Calculated properties

Ba₃Ge₂O₄Te₃ (R3m); r2SCAN meta-GGA; formation energy from the elements -2.02 eV/atom
ordered Cs₀.₅K₀.₅MgF₃ (P4/mmm); r2SCAN meta-GGA; formation energy from the elements -3.51 eV/atom
Nb₂Bi (P4/nmm); r2SCAN meta-GGA; formation energy from the elements -0.03 eV/atom
zircon-type thorium orthogermanate; r2SCAN meta-GGA; formation energy from the elements -3.02 eV/atom
PbLaAlS₄ (P2₁); r2SCAN meta-GGA; formation energy from the elements -1.53 eV/atom
HgF (I4/mmm); HSE06+D3; formation energy from the elements -1.24 eV/atom; vs experimental value: formation enthalpy = -246.2 kJ/mol (298 K)
ScWC₂ (P6₃/mmc); r2SCAN meta-GGA; formation energy from the elements -0.46 eV/atom
CsGeF₃ (R3m); r2SCAN meta-GGA; formation energy from the elements -2.62 eV/atom
bromine(III) fluoride (BrF₃) (P2₁2₁2₁); r²SCAN+D4; formation energy from the elements -0.94 eV/atom
LiPtBi₂ (P3̄m1); r2SCAN meta-GGA; formation energy from the elements -0.42 eV/atom
KNi₂S₃ (R3̄m); r2SCAN meta-GGA; formation energy from the elements -0.71 eV/atom
MgPtTe (F-43m); r²SCAN+rVV10; formation energy from the elements -0.70 eV/atom